r2SCAN gives Sn segregated at the Σ5 (310)[001] symmetric tilt grain boundary in bcc Mo (substituting for Mo 2.1 Å from the boundary plane, one solute atom per 0.78 nm²) (remark: this method missed its lab check) a solute segregation energy, referenced to a substitutional site in bulk Mo (negative values favour segregation) of -0.29 eV.